Simulation summary

Crystal  Space group  System  Method  Remark  Result
the gas-phase reaction SiH3(NEt2) + NH3 → SiH3(NH2) + HNEt2  -  -  transition-state theory on PBE0-D3(BJ)  not checked against measurements; the barrier from the reactants' complex may be much higher  log10 of the pseudo-first-order rate constant in s⁻¹ at 100 Pa of co-reactant and 200 °C -9.1; log10 of the pseudo-first-order rate constant in s⁻¹ at 100 Pa of co-reactant and 300 °C -7.3; log10 of the pseudo-first-order rate constant in s⁻¹ at 100 Pa of co-reactant and 400 °C -5.9
Mo (110), bare  -  reaction Ru(EtCp)2 → C14H17Ru* + H* (by C-H scission; Ru(EtCp)2 = bis(ethylcyclopentadienyl)ruthenium) at a full inhibitor layer of aniline (bound by aniline → C6H6N* + ½ H2; 2.6 per nm²), less one molecule per cell,, 1.54 nm² slab cell, gas phase at 10 Pa  transition-state theory on rev-vdW-DF2//r²SCAN+rVV10  not checked against measurements; with estimated vibrations  Arrhenius activation energy of the reaction from the adsorbed state at 250 °C 0.12 eV; log10 of the forward rate constant from the adsorbed state (s⁻¹) at 250 °C 11.9; lg(k_rev/s⁻¹), T = 250 °C 3.0; log10 of the reactive sticking coefficient at 250 °C 0.0
diamond cubic Si  Fd-3m  Sc on Si's site, charge 0, spin 1/2, about Cs symmetry, nucleus: Si with 4 Si at 2.35 to 2.36 Å, 3.39 Å from the atom with the most spin, mean of 3 alike  DFT-HSE06  sensitive to the k-mesh  Voronoi spin population of the atom 0.036 electrons; atomic s spin population ρs (PAW sphere) 0.003 electrons; l = 1 component of the spin population in the atom's PAW sphere 0.012 electrons; d-projected spin magnetization within the atom's PAW sphere 0.003 electrons
bond scission of adsorbed Al(C2H5)F that gives AlF* and C2H5* on the Al-terminated (110) surface of Al3Ti  -  -  optB88-vdW//rev-vdW-DF2  the same calculation in rev-vdW-DF2 missed its lab check; the top lies below the separated reactants or products  activation energy from the adsorbed reactant 0.51 eV
conversion of hexafluoroacetylacetonate and HCOOH to hexafluoroacetylacetone (enol) and HCOO on copper (111) (all species adsorbed)  -  Hhfac: hexafluoroacetylacetone (enol), hfac: hexafluoroacetylacetonate  rev-vdW-DF2  not checked against measurements  reaction energy with each species adsorbed separately -0.26 eV
non-crystalline In–Ga–Zn oxide with [In]:[Ga]:[Zn] = 1:1:4  -  O atom (neighbours Ga at 1.89 Å (which has 4 O), Zn at 1.96 Å (4 O), Zn at 2.04 Å (4 O), Zn at 2.09 Å (5 O); 2.46 Å from the defect) at an O vacancy (charge +2; the missing O was bonded to 1 In and 3 Zn; nearest metals Zn at 2.0 Å, Zn at 2.3 Å, In at 2.4 Å, Zn at 2.6 Å and Zn at 3.3 Å), broadening width 1 eV, energies corrected to reproduce the experimental peak in ZnO  r²SCAN with half a core hole  not checked against measurements; a learned potential made the glass  cross section at the 1st of 2 maxima in the O K-edge NEXAFS spectrum 1.44 Mb; O K-edge XAS intensity at the top of peak 2 of 2 (as a cross section) 0.47 Mb
(2×1)-reconstructed Si0.5Ge0.5(100) surface with each dimer atom terminated by one hydrogen atom  -  etch step (*Si)SiF3 + HF(g) + H2O(g) → *SiH + H2O(g) + SiF4(g) (HF breaking the last Si-Si back bond, with H2O as the proton's relay; once the site has reacted with 2 HF), reactant geometry at the Si center: r(Si-F) = 1.58, 1.59, 1.59 Å, r(Si-Si) = 2.33 Å, the 2.33 Å bond dissociates, in-plane cell area 1.22 nm²  r²SCAN+rVV10  its k-points omit Γ, so the gap may be too wide; one random arrangement of the alloy  slab HOMO energy vs. vacuum before the reaction step -5.35 eV; pre-reaction lowest unoccupied energy level of the slab with respect to vacuum -3.55 eV
Zn5Ba  Cmcm  r2SCAN-relaxed structure, c < b < a  PBEsol + Boltzmann transport with a constant relaxation time  the same calculation in r2SCAN missed its lab check on Hall coefficients for a constant mean free path  ordinary RH at 295 K (H ∥ a, low-field limit, negative if electron-like) 7.30 ×10⁻¹⁰ m³/C; initial slope dρ_H/dB of the ordinary Hall resistivity for B ∥ b at 295 K (negative if electron-like) 2.49 ×10⁻¹⁰ m³/C; 295 K low-field ordinary Hall coefficient (B along c, electrons negative, holes positive) -0.371 ×10⁻¹⁰ m³/C; orientationally averaged weak-field ordinary Hall coefficient at 295 K 3.14 ×10⁻¹⁰ m³/C
neutral H atom interacting with a neutral Co atom in vacuum  -  lowest-energy electronic solution found, interaction potential in units of the bare nucleus–nucleus Coulomb energy  scalar-relativistic r²SCAN  not checked against measurements  interatomic screening function at 0.25 Å separation 0.254; interatomic screening function at 0.3 Å separation 0.199
reaction cyclo[C(CH2CH3)(SiH)CHCHCHCH]* → cyclo[C(CH2CH3)(Si)CHCHCHCH]* + H* on Ni/Si-terminated NiSi(010) (axes b < a < c)  -  -  harmonic transition-state theory on RPBE//rev-vdW-DF2  -  base-10 logarithm of the forward reaction rate constant in s⁻¹ at 200 °C 9.0; base-10 logarithm of the forward reaction rate constant in s⁻¹ at 300 °C 9.7; base-10 logarithm of the forward reaction rate constant in s⁻¹ at 400 °C 10.3; base-10 logarithm of the per-site reverse rate constant in s⁻¹ at 300 °C and unit coverages 9.5
gaseous Mo(C15H22)(CO)3 (C15H22 has SMILES Cc1ccc2c(c1)C(C)(C)CCCC2C)  -  from the crystal with space group P212121, 4 formula units per primitive cell, hypothetical packing copied from the Cr analogue  rev-vdW-DF2  -  dipole moment μ 7.55 D; average Mo-C bond distance 2.238 angstrom
Sr-Ge co-doped wurtzite GaN with 12.5% Sr and 12.5% Ge on the cation sites  -  unstressed single-domain crystal, disorder represented by a single Ga36Sr6Ge6N48 quasirandom cell  r²SCAN+rVV10  this method missed its lab check  d33 piezoelectric coefficient 3.5 pm/V; d31 piezoelectric coefficient -1.7 pm/V; d15 piezoelectric coefficient -4.5 pm/V; d33,f (clamped film, along c) 2.42 pm/V